an adatom of F on the Se face on free-standing monolayer WSSe (Janus 2H) by dielectric-dependent range-separated hybrid r2SCAN => stable charge state at midgap Fermi level -1 e, most positive stable charge state 1 e, minimum stable defect charge q_min -1 e
interstitial Mn inside the layer in free-standing monolayer 2H-MoSe2 by rev-vdW-DF2 => stable charge state at midgap Fermi level 0.00 e
Cl adatom at the S surface of suspended single-layer Janus 2H-MoSSe by HSE06 => stable charge state at midgap Fermi level 0.00 e, most positive stable charge state 1 e, minimum stable defect charge q_min -1 e
an adatom of Mn on free-standing monolayer 2H-WSe2 by HSE06 => stable charge state at midgap Fermi level 1 e, most positive stable charge state 1 e, minimum stable defect charge q_min 0.00 e
an adatom of Sn on free-standing monolayer InSe by HSE06 (remark: a further charge may be stable) => stable charge state at midgap Fermi level 1 e, most positive stable charge state 2 e, minimum stable defect charge q_min 0.00 e
an adatom of Sn on free-standing monolayer phosphorene by HSE06 => stable charge state at midgap Fermi level 0.00 e, most positive stable charge state 1 e, minimum stable defect charge q_min 0.00 e
free-standing 1T-SnS2 monolayer with one Sn atom replaced by vanadium by dielectric-dependent range-separated hybrid r2SCAN (remark: a charge is only barely stable) => stable charge state at midgap Fermi level -1 e, most positive stable charge state 1 e, minimum stable defect charge q_min -2 e
Cr_Mo–H_ad complex in free-standing monolayer 2H-MoTe2 by r2SCAN+rVV10 => stable charge state at midgap Fermi level 0.00 e